PBEsol predicts that Al4AgMgBa2 (No. 12) (uniaxial strain ε = -0.8% along [010]) has an electronic DOS in a window of about ±0.2 eV centered on the Fermi energy of 0.695 states/eV per atom, a strain-induced change in total energy of 0.321 meV/atom and a uniaxial stress σ (positive in tension) of -0.484 GPa.

WC predicts that Ga2CuPd (No. 123) has an electronic DOS in a window of about ±0.2 eV centered on the Fermi energy of 0.302 states/eV per atom and a mean Fermi speed of 8.376 10⁵ m/s.

optB88-vdW predicts that Te3As4 (R-3m) (+2.4% biaxial strain in the (0001) plane) (remark: doubtful: the average over energy may be far from the value at the Fermi level itself, and can even change the other way) has an electronic DOS in a window of about ±0.2 eV centered on the Fermi energy of 0.090 states/eV per atom.

HSE06 predicts that Sn4Pd2Ni (No. 8) has an electronic DOS in a window of about ±0.2 eV centered on the Fermi energy of 0.296 states/eV per atom.

r2SCAN predicts that Lu3PBi2 (No. 164) (-1.5% (0001) biaxial strain) has an electronic DOS in a window of about ±0.2 eV centered on the Fermi energy of 0.203 states/eV per atom, a strain-induced change in total energy of 5.144 meV/atom and an average in-plane stress (tensile positive) of -1.747 GPa.

PBEsol+SOC predicts that CuMo8 (I4/mmm) has an electronic DOS in a window of about ±0.2 eV centered on the Fermi energy of 0.798 states/eV per atom.

PBEsol predicts that rutile iridium oxide (+2.25% [110]/[001] shear strain) has an electronic DOS in a window of about ±0.2 eV centered on the Fermi energy of 0.478 states/eV per atom, a strain-induced change in total energy of 1.858 meV/atom and a σ_shear of 2.491 GPa.

optB88-vdW predicts that Hf3GeO (No. 63) (uniaxial strain ε = +1.2% along [100]) has an electronic DOS in a window of about ±0.2 eV centered on the Fermi energy of 0.316 states/eV per atom.

HSE06 predicts that Ta3NbC4 (Fmm2) has an electronic DOS in a window of about ±0.2 eV centered on the Fermi energy of 0.649 states/eV per atom.

r2SCAN predicts that Zr4PbC2Se (P-6m2) has an electronic DOS in a window of about ±0.2 eV centered on the Fermi energy of 0.332 states/eV per atom.

r2SCAN gives PtF2 (platinum difluoride) (No. 136) (fixed NiF2 cell) (remark: doubtful: a missing or small moment may come from starting with too little spin, or none) an electronic DOS in a window of about ±0.2 eV centered on the Fermi energy of 0.587 states/eV per atom.

LAK gives Al3CuPtNi (No. 25) (at 2.5 GPa) an electronic DOS in a window of about ±0.2 eV centered on the Fermi energy of 0.406 states/eV per atom.

optB88-vdW gives FeRh6Pd (Pmm2) (remark: not the ground state) an electronic DOS in a window of about ±0.2 eV centered on the Fermi energy of 1.532 states/eV per atom, a spin polarisation near the Fermi level of 8.98 % and a maximum atom-resolved spin moment of 2.879 Bohr magnetons.

PBEsol predicts that NiSr2I (No. 11) (fixed Sr2PtI cell) has an electronic DOS in a window of about ±0.2 eV centered on the Fermi energy of 0.555 states/eV per atom.

LAK gives ZrSi4C3Ge2 (Imm2) an electronic DOS in a window of about ±0.2 eV centered on the Fermi energy of 0.225 states/eV per atom.

r²SCAN+rVV10 predicts that ZnNi2Y2 (No. 71) (+2.25% [100]/[010] shear strain) has an electronic DOS in a window of about ±0.2 eV centered on the Fermi energy of 0.619 states/eV per atom, a strain-induced change in total energy of 1.564 meV/atom and a σ_shear of 1.233 GPa.

LDA predicts that PbGaNb6 (No. 200) has an electronic DOS in a window of about ±0.2 eV centered on the Fermi energy of 1.505 states/eV per atom.

WC gives Ni3SnS4 (No. 215) an electronic DOS in a window of about ±0.2 eV centered on the Fermi energy of 0.880 states/eV per atom.

LDA gives CuRu2Zr3 (No. 65) an electronic DOS in a window of about ±0.2 eV centered on the Fermi energy of 0.653 states/eV per atom.

LDA predicts that CoRu3WSi5 (No. 99) (+1.2% (001) biaxial strain) has an electronic DOS in a window of about ±0.2 eV centered on the Fermi energy of 0.479 states/eV per atom.

LDA predicts that Pt3ReY2Si4 (No. 115) (+3% (001) biaxial strain) has an electronic DOS in a window of about ±0.2 eV centered on the Fermi energy of 0.387 states/eV per atom.

HSE06 predicts that W5Ta2 (No. 166) has an electronic DOS in a window of about ±0.2 eV centered on the Fermi energy of 0.318 states/eV per atom, a Voigt–Reuss–Hill shear modulus of 126.8 GPa, a VRH Young's modulus of 331.9 GPa, an elastic constant C11 of 465.4 GPa, an elastic constant C12 of 199.5 GPa and an elastic constant C13 of 218.4 GPa.

PBEsol predicts that Ga2AgMn (No. 123) has an electronic DOS in a window of about ±0.2 eV centered on the Fermi energy of 0.419 states/eV per atom, a mean Fermi speed of 4.325 10⁵ m/s, a spin polarisation near the Fermi level of 8.30 %, a Voigt–Reuss–Hill shear modulus of 27.46 GPa, a VRH Young's modulus of 76.36 GPa and an elastic constant C11 of 237.5 GPa.

optPBE-vdW gives Y5N (R-3m) an electronic DOS in a window of about ±0.2 eV centered on the Fermi energy of 1.052 states/eV per atom.

PBEsol predicts that face-centered cubic tantalum has an electronic DOS in a window of about ±0.2 eV centered on the Fermi energy of 1.208 states/eV per atom and a mean Fermi speed of 5.731 10⁵ m/s.

BLYP gives ZnFe2RuC (No. 123) (at 15 GPa) an electronic DOS in a window of about ±0.2 eV centered on the Fermi energy of 0.623 states/eV per atom, a spin polarisation near the Fermi level of -63.75 % and a maximum atom-resolved spin moment of 1.771 Bohr magnetons.

r2SCAN gives AlFe2Ti (No. 225) (remark: doubtful: the run may have ended in a false, metastable or unconverged electronic or spin state) an electronic DOS in a window of about ±0.2 eV centered on the Fermi energy of 1.020 states/eV per atom, a mean Fermi speed of 2.786 10⁵ m/s, a spin polarisation near the Fermi level of -55.83 % and a maximum atom-resolved spin moment of 2.251 Bohr magnetons.

PBEsol predicts that AlGaBr6 (Fm-3m) has an electronic DOS in a window of about ±0.2 eV centered on the Fermi energy of 0.468 states/eV per atom.

LAK predicts that AgNbSi2 (No. 129) has an electronic DOS in a window of about ±0.2 eV centered on the Fermi energy of 0.232 states/eV per atom.

r²SCAN+SOC gives AgPdRhZr (No. 47) (fixed ZrRhPdCu cell) an electronic DOS in a window of about ±0.2 eV centered on the Fermi energy of 0.192 states/eV per atom.

LDA+SOC gives LuPd3 (Pm-3m) an electronic DOS in a window of about ±0.2 eV centered on the Fermi energy of 0.657 states/eV per atom and a mean Fermi speed of 3.760 10⁵ m/s.

LDA predicts that CoHgS2 (No. 194) (fixed AuCoS2 cell) has an electronic DOS in a window of about ±0.2 eV centered on the Fermi energy of 0.470 states/eV per atom.